First-principles data

EuWO4 in I41/a | DFT (r2SCAN) | ab-plane effective electron mass 1.5 mₑ | electron effective mass m$_e$* along the c direction 8.0 mₑ
Ca$_2$Pd$_3$Al$_9$ in Cmcm, #63 | DFT (r2SCAN) | imaginary dielectric function ε$_2$ (interband only) at 3 eV 20 | imaginary dielectric function ε$_2$ (interband only) at 5 eV 5.8
PdAl4Si in I41/amd | DFT (r2SCAN) | bulk modulus B$_0$ 102 GPa
CdZnTeSe in R3m, #160 | r2SCAN + spin-orbit coupling | r2SCAN+SOC band gap 0.13 eV